Q: What does HSE give for NbMo₂Te₄Se₂ (space group R3m, No. 160)?
A: The maximum absolute site-projected moment within Nb spheres is 0.61 Bohr magnetons.

Q: What does HSE give for CrV2O6 (space group C2)?
A: The maximum absolute site-projected moment within Cr spheres is 2.45 Bohr magnetons and the maximum absolute site-projected moment within V spheres is 0.74 Bohr magnetons.